Calculated properties

Task: estimate the HSE06 result for the Bi-Cl pair (Bi_Si–Cl_i) in diamond cubic elemental silicon [Fd-3m, no. 227] (net spin 1 μB at charge +1 and 0 μB at charge 0) (remark: it has rearranged away from the named sites; one charge is never the lowest (negative U); the pair isn't bound at some charges).
Answer: ΔQ (+1/0) 3.91 amu^½ Å and ΔR_max between charge states +1 and 0 0.42 Å

Task: estimate the HISS result for the Si-F pair (Si_C–F_i) in 4H-carborundum (on the quasi-cubic site of C, net spin 0 μB at charge +3 and 1 μB at charge +2) (remark: one charge is never the lowest (negative U)).
Answer: ΔQ (+3/+2) 3.50 amu^½ Å and ΔR_max between charge states +3 and +2 0.40 Å